{"compound": "α-aluminium trifluoride", "system": "selenium on the fluorine site", "method": "DD-RSH-CAM", "Se–F nearest-neighbour bond length for charge +5 [Å]": 1.61, "Δr(Se) from the lattice site, q = +5 [Å]": 0.92, "Se–F nearest-neighbour bond length for charge +4 [Å]": 1.66, "Δr(Se) from the lattice site, q = +4 [Å]": 1.49, "Se–F nearest-neighbour bond length for charge +3 [Å]": 1.74, "Δr(Se) from the lattice site, q = +3 [Å]": 1.50}